{"compound": "aqueous [Pb(SO₄)(H₂O)₃] complex", "system": "seesaw, singlet, ligand bound by 1 sulfuryl O; ligand, in any protonation state: sulfate", "method": "B3LYP-D4/C-PCM with 12 explicit outer waters", "mean bond length from Pb to the ligand's sulfuryl O [Å]": 2.443, "mean Pb–O(H2O) bond length [Å]": 2.527, "no. of H-bonds donated to outer H₂O": 4, "number of hydrogen bonds donated to the solute by outer-shell water molecules": 6}